When the reaction Ge-S + NH3 → Ge-NH2 + H-S of one molecule with one Ge-S bond in vitreous GeS2 (one 2.22 Å bond taken as typical, in a 100° Ge–S–Ge linkage with 4 S on the attacked Ge and 2 Ge on the leaving-group S, reactant state with the molecule nearby) is calculated with r²SCAN+rVV10 (remark: a learned potential made the glass; other bonds change too), the net charge on the attacked Ge by Bader partitioning is 1.39 e, the leaving S Bader charge is -0.69 e, the Bader charge of the molecule-derived N is -1.29 e and the Bader charge of the transferred hydrogen is 0.46 e.
We ran r²SCAN+rVV10 on the reaction Ge-Se + H2 → Ge-H + H-Se of one molecule with one Ge-Se bond in vitreous GeSe2 (in the cleavage product of an individual 2.53 Å Ge–Se bond chosen for a low-lying transition state, target Ge bearing 3 Se, departing Se shared by 2 Ge, bridging angle 89°) (remark: a learned potential made the glass) and found that its net charge on the attacked Ge by Bader partitioning is 0.96 e, its leaving Se Bader charge is -0.16 e, its Bader charge on the attacking H atom of the molecule is -0.26 e and its Bader charge of the transferred hydrogen is -0.04 e.
We ran r²SCAN+rVV10 on the reaction Ge-Se + CH3OH → Ge-OCH3 + H-Se of one molecule with one Ge-Se bond in vitreous GeSe (at one 2.42 Å bond picked as typical, with the attacked Ge bonded to 3 Se and 1 Ge, and the leaving Se to 2 Ge at an angle of 93° to the bond, in the product) (remark: a learned potential made the glass; other bonds change too) and found that its net charge on the attacked Ge by Bader partitioning is 0.97 e, its leaving Se Bader charge is -0.18 e, its Bader charge of the molecule-derived O is -1.21 e and its Bader charge of the transferred hydrogen is -0.06 e.